Computed values

Sr$_2$SnS$_5$(041) slab (space group P2$_1$2$_1$2), terminated by 2 S (out of SnS$_5$) over Sr$_4$S$_3$, 2 S, SnS$_3$ (out of SnS$_5$) and Sn, from the bulk band edges / HSE06 hybrid DFT / E$_{vac}$ − E$_{VBM}$ 6.01 eV